DFT results

| formula | space group | system | functional | remark | surface energy [J/m2] |
|---|---|---|---|---|---|
| (001)-oriented Li3NiIr5Zn surface | Cm | no spin | DFT (PBEsol) | - | 1.86 |
| CdSbP | P41212 | (103) surface | r2SCAN meta-GGA | perhaps lowered by a distortion | 0.41 |